First-principles data

ZnSeF (C2); SevenNet-l3i5 (machine-learned potential); E_form: -1.30 eV/atom